First-principles data

Formula  Case  Method  Remark  Result
aqueous cleavage of the Si-Ge bond of Si(OH)-Ge at a corner of a ten-atom cage cut from silicon and capped with H, as on a (111) face, with Si elsewhere (a cluster model of SiGe) by HF  3 further explicit waters, etchant at 1 mol/L, associative path  ωB97M-V/SMD//B3LYP-D4  this method missed its lab check; no saddle was found, so a constrained structure stands in for it  electronic energy of the second transition state relative to the separated reactants (Si-Ge breaks) 13.6 kJ/mol
aqueous-phase scission of the tin–oxygen bond in Sn(OH)3-OSn(OH)3 (a molecular model for SnO2) by H3PO4  4 further explicit waters, etchant at 1 mol/L, a path on which the metal first binds the new group  ωB97M-V/SMD//B3LYP-D4  this method missed its lab check; no saddle was found, so a constrained structure stands in for it; includes the metal's uptake of water; the metal may hold too few waters; forms with a further bridge, which can be much lower, were left out  electronic energy of the second transition state relative to the separated reactants (Sn-O breaks) -159.0 kJ/mol
the aqueous oxidation of the Ge-Ge bond of Ge(GeH3)(OH)F-GeH3 (a cluster model of germanium) by peracetic acid  3 further explicit waters, etchant at 1 mol/L, multistep oxidation  ωB97M-V/SMD//B3LYP-D4  this method missed its lab check; probably too high, as this functional overestimates saddles with a long O-O bond  electronic energy of the second transition state relative to the separated reactants (Ge-O forms, Ge-Ge breaks, O-O breaks and H transfer) 47.3 kJ/mol
wet chemical oxidation of the In-As bond in InAs (cluster model In(OH)2(H2O)-AsH2) by aqueous H2O2  2 further explicit waters, etchant at 1 mol/L, multistep oxidation  ωB97M-V/SMD//B3LYP-D4  this method missed its lab check; probably too high, as this functional overestimates saddles with a long O-O bond; includes the metal's uptake of water; the metal may hold too few waters  electronic energy of the second transition state relative to the separated reactants (As-O forms, In-As breaks, O-O breaks and H transfer) 62.7 kJ/mol